When a surface Zn atom (bonded to 2 F and O, and to Cl of the adsorbate; 1.3 Å below the adsorbate-free surface's top heavy atom) beside reacted HCl (split into Cl (on Zn) and H (on O)) on fluorinated wurtzite ZnO(10-10), with 11.9 F per nm² (coverage 0.75 per nm²) is calculated with HSE06 ΔSCF on r²SCAN+rVV10 geometries (remark: its lab check passed, but had no case like this; the surface is metastable, as it has a lower form; its calibration, in a metal, may not carry over; other products may be lower), the core-level Zn 2p3/2 binding energy (from the vacuum level of the adsorbate-free surface, calibrated to one measured line) is 1029.11 eV.